formula, symmetry, case, lab value, method, remark, theoretical widest gap in the density of states around EF [eV]
2H-ScCuO2, "P6_3/mmc, no. 194", "substitutional Mn on the Cu site (Mn_{Cu}), sublattice concentration 1/8", undoped ScCuO2 (phase not stated): optical gap = 3.3 eV, GW (G₀W₀@r²SCAN), doubtful, 0.948